When MoNi2Ir (space group I-4m2, No. 119) is calculated with r2SCAN, the Im ε_inter at ħω = 0.5 eV is 50, the Im ε_inter at ħω = 0.75 eV is 49, the Im ε_inter at ħω = 1 eV is 50, the Im ε_inter at ħω = 1.25 eV is 40, the Im ε_inter at ħω = 1.5 eV is 42 and the Im ε_inter at ħω = 2 eV is 37.
When Y3Au4 (space group R-3, No. 148) is calculated with r2SCAN, the Im ε_inter at ħω = 3 eV is 6.0 and the Im ε_inter at ħω = 5 eV is 7.4.
We ran r2SCAN on PdPt3As (space group Cmcm, No. 63) and found that its Im ε_inter at ħω = 3 eV is 11 and its Im ε_inter at ħω = 5 eV is 7.5.
When Sc2Pt2Al3Ge (space group Cm, No. 8) is calculated with r2SCAN, the Im ε_inter at ħω = 3 eV is 14 and the Im ε_inter at ħω = 5 eV is 8.9.
When TiCoGe (space group P-62m, No. 189) is calculated with r2SCAN, the Im ε_inter at ħω = 0.5 eV is 19, the Im ε_inter at ħω = 0.75 eV is 16, the Im ε_inter at ħω = 1 eV is 15, the Im ε_inter at ħω = 1.25 eV is 25, the Im ε_inter at ħω = 1.5 eV is 26 and the Im ε_inter at ħω = 2 eV is 29.
We ran r²SCAN+rVV10 on titanium diselenide (space group P6_3mc, No. 186) and found that its Im ε_inter at ħω = 3 eV is 6.4 and its Im ε_inter at ħω = 5 eV is 8.5.
We ran r²SCAN+rVV10 on InSn2Sb3 (space group I4/mmm) and found that its Im ε_inter at ħω = 3 eV is 7.6 and its Im ε_inter at ħω = 5 eV is 3.6.
We ran r2SCAN on Co2NiGe (space group P4/mmm, No. 123) and found that its Im ε_inter at ħω = 3 eV is 15 and its Im ε_inter at ħω = 5 eV is 8.2.
When DyRhIn (space group P-62m, No. 189) is calculated with r2SCAN, the Im ε_inter at ħω = 0.5 eV is 102, the Im ε_inter at ħω = 0.75 eV is 68, the Im ε_inter at ħω = 1 eV is 34, the Im ε_inter at ħω = 1.25 eV is 27, the Im ε_inter at ħω = 1.5 eV is 18 and the Im ε_inter at ħω = 2 eV is 14.
When MgZr4Au5 (space group P4/mmm, No. 123) is calculated with r2SCAN, the Im ε_inter at ħω = 3 eV is 8.0 and the Im ε_inter at ħω = 5 eV is 8.0.
We ran r²SCAN+rVV10 on Ba3Sc2Bi4 (space group C2/m, No. 12) and found that its Im ε_inter at ħω = 0.5 eV is 2.3, its Im ε_inter at ħω = 0.75 eV is 2.7, its Im ε_inter at ħω = 1 eV is 4.3, its Im ε_inter at ħω = 1.25 eV is 6.4, its Im ε_inter at ħω = 1.5 eV is 7.9 and its Im ε_inter at ħω = 2 eV is 9.0.
When FeAu4 (space group I4/mmm, No. 139) is calculated with r2SCAN, the Im ε_inter at ħω = 3 eV is 10 and the Im ε_inter at ħω = 5 eV is 5.7.
When KRhHfS3 (space group P2_1/m, No. 11) is calculated with r2SCAN, the Im ε_inter at ħω = 3 eV is 7.0 and the Im ε_inter at ħω = 5 eV is 3.9.
When La2PtCu5 (space group Cmcm, No. 63) is calculated with r2SCAN, the Im ε_inter at ħω = 3 eV is 13 and the Im ε_inter at ħω = 5 eV is 6.1.
We ran r2SCAN on SrAl12 (space group I4/mmm) and found that its Im ε_inter at ħω = 3 eV is 9.2 and its Im ε_inter at ħω = 5 eV is 2.3.
We ran r2SCAN on NiSbP (space group P2_13, No. 198) and found that its Im ε_inter at ħω = 0.5 eV is 18, its Im ε_inter at ħω = 0.75 eV is 23, its Im ε_inter at ħω = 1 eV is 30, its Im ε_inter at ħω = 1.25 eV is 32, its Im ε_inter at ħω = 1.5 eV is 37 and its Im ε_inter at ħω = 2 eV is 41.
When VMnNiPt (space group Pmmm, No. 47) is calculated with r2SCAN, the Im ε_inter at ħω = 3 eV is 23 and the Im ε_inter at ħω = 5 eV is 6.7.
When Pd8In2P (space group Immm) is calculated with r2SCAN, the Im ε_inter at ħω = 0.5 eV is 79, the Im ε_inter at ħω = 0.75 eV is 45, the Im ε_inter at ħω = 1 eV is 34, the Im ε_inter at ħω = 1.25 eV is 27, the Im ε_inter at ħω = 1.5 eV is 24 and the Im ε_inter at ħω = 2 eV is 17.
When Sc6Ge2As3Te (space group C2/m) is calculated with r2SCAN, the Im ε_inter at ħω = 0.5 eV is 29, the Im ε_inter at ħω = 0.75 eV is 22, the Im ε_inter at ħω = 1 eV is 15, the Im ε_inter at ħω = 1.25 eV is 13, the Im ε_inter at ħω = 1.5 eV is 12 and the Im ε_inter at ħω = 2 eV is 12.
We ran r2SCAN on V3Rh3Ir2 (space group Immm, No. 71) and found that its Im ε_inter at ħω = 3 eV is 28 and its Im ε_inter at ħω = 5 eV is 8.1.
We ran r2SCAN on Nb2FePd (space group P4/mmm, No. 123) and found that its Im ε_inter at ħω = 0.5 eV is 74, its Im ε_inter at ħω = 0.75 eV is 76, its Im ε_inter at ħω = 1 eV is 62, its Im ε_inter at ħω = 1.25 eV is 48, its Im ε_inter at ħω = 1.5 eV is 34 and its Im ε_inter at ħω = 2 eV is 21.
When TbPdGa (space group Pnma, No. 62) is calculated with r2SCAN, the Im ε_inter at ħω = 0.5 eV is 78, the Im ε_inter at ħω = 0.75 eV is 62, the Im ε_inter at ħω = 1 eV is 41, the Im ε_inter at ħω = 1.25 eV is 31, the Im ε_inter at ħω = 1.5 eV is 20 and the Im ε_inter at ħω = 2 eV is 13.
We ran r2SCAN on SrCu3S3 (space group P6_3/m, No. 176) and found that its Im ε_inter at ħω = 0.5 eV is 14, its Im ε_inter at ħω = 0.75 eV is 12, its Im ε_inter at ħω = 1 eV is 8.1, its Im ε_inter at ħω = 1.25 eV is 1.9, its Im ε_inter at ħω = 1.5 eV is 0.35 and its Im ε_inter at ħω = 2 eV is 0.72.
We ran r2SCAN on La2Pd4AgGa3 (space group P-4m2, No. 115) and found that its Im ε_inter at ħω = 0.5 eV is 101, its Im ε_inter at ħω = 0.75 eV is 44, its Im ε_inter at ħω = 1 eV is 33, its Im ε_inter at ħω = 1.25 eV is 21, its Im ε_inter at ħω = 1.5 eV is 15 and its Im ε_inter at ħω = 2 eV is 9.9.
We ran r2SCAN on Y3Mg4Ni4 (space group Immm, No. 71) and found that its Im ε_inter at ħω = 3 eV is 9.2 and its Im ε_inter at ħω = 5 eV is 3.2.
When YMg4In2 (space group P4_2/mnm, No. 136) is calculated with r2SCAN, the Im ε_inter at ħω = 0.5 eV is 72, the Im ε_inter at ħω = 0.75 eV is 49, the Im ε_inter at ħω = 1 eV is 36, the Im ε_inter at ħω = 1.25 eV is 30, the Im ε_inter at ħω = 1.5 eV is 30 and the Im ε_inter at ħω = 2 eV is 24.
We ran r2SCAN on SmZnTl (space group P6_3/mmc, No. 194) and found that its Im ε_inter at ħω = 0.5 eV is 87, its Im ε_inter at ħω = 0.75 eV is 37, its Im ε_inter at ħω = 1 eV is 21, its Im ε_inter at ħω = 1.25 eV is 26, its Im ε_inter at ħω = 1.5 eV is 25 and its Im ε_inter at ħω = 2 eV is 15.
We ran r2SCAN on Zr3ZnIn (space group P2_1/m, No. 11) and found that its Im ε_inter at ħω = 3 eV is 15 and its Im ε_inter at ħω = 5 eV is 7.3.
When Hf2AlSi (space group P2_1/m, No. 11) is calculated with r2SCAN, the Im ε_inter at ħω = 0.5 eV is 27, the Im ε_inter at ħω = 0.75 eV is 21, the Im ε_inter at ħω = 1 eV is 20, the Im ε_inter at ħω = 1.25 eV is 20, the Im ε_inter at ħω = 1.5 eV is 20 and the Im ε_inter at ħω = 2 eV is 19.
We ran r2SCAN on Sc3Zn2Al4 (space group C2/m) and found that its Im ε_inter at ħω = 3 eV is 14 and its Im ε_inter at ħω = 5 eV is 9.9.
We ran r2SCAN on Sr3Ir4Ge4 (space group Immm) and found that its Im ε_inter at ħω = 3 eV is 9.8 and its Im ε_inter at ħω = 5 eV is 4.9.
We ran r2SCAN on Y2ScAg6 (space group C2/m) and found that its Im ε_inter at ħω = 3 eV is 10 and its Im ε_inter at ħω = 5 eV is 6.5.